## HCOOH* dissociation to COOH* + H* on O/Ru(0001) with 11.8 O atoms/nm², A = 1.02 nm²
RPBE//rev-vdW-DF2 results
remark: the reactant is unbound in this method, so this means little
Ea from the adsorbed reactant: 1.38 eV

## surface reaction SiHF2_ads → SiHF_ads + F_ads on single-crystal Rh(211)
RPBE//rev-vdW-DF2 results
remark: only an estimate, as no saddle converged; further bonds break past the saddle
Ea from the adsorbed reactant: 0.85 eV

## elementary step CO2* → CO* + O* on CO-precovered Mo(110) (10.7 CO/nm²), A = 1.12 nm²
r²SCAN+rVV10//rev-vdW-DF2 results
remark: the same calculation in rev-vdW-DF2 missed its lab check on clean surfaces' barriers; the saddle is mainly another motion than the bond's breaking; the top lies below the separated reactants or products
Ea from the adsorbed reactant: -0.01 eV
Ea,rev (from separately adsorbed products): 1.36 eV